PdSrSi3 in I4mm / r2SCAN meta-GGA / volume 18.6 Å³/atom
MgBiCsSe3 in Cmcm / r²SCAN+rVV10 / volume 31.9 Å³/atom
LiY2Si2 in P4/mbm / DFT (PBE) / volume 21.4 Å³/atom
NiNaKP in P2_1/m / r²SCAN+rVV10 / volume 27.3 Å³/atom
CsBH4 in P4/nmm / r²SCAN+rVV10 / volume 13.9 Å³/atom
elpasolite LaNaCs2F6 / r2SCAN meta-GGA / volume 19.8 Å³/atom
CuLiF2 in R-3m / r²SCAN+rVV10 / volume 10.1 Å³/atom
WNbCl6F2 in Imm2 / r²SCAN+rVV10 / volume 23.5 Å³/atom
GaOCl in Pca2_1 / r²SCAN+rVV10 / volume 19.5 Å³/atom
RbPt3Al4 in P4/mmm / r2SCAN meta-GGA / volume 21.2 Å³/atom
AgGe3SbTe5 in R3m / r²SCAN+rVV10 / volume 27.2 Å³/atom
LiVWO6 in R3 / r²SCAN+rVV10 / volume 10.7 Å³/atom
Th3Sb2Te in I4/mmm / r²SCAN+rVV10 / volume 31.8 Å³/atom
NiCs2As2 in Cmcm / r²SCAN+rVV10 / volume 31.2 Å³/atom
TlGe2SbSe6 in P1 / r²SCAN+rVV10 / volume 28.9 Å³/atom
AgBaTeBr in P4/nmm / r²SCAN+rVV10 / volume 30.2 Å³/atom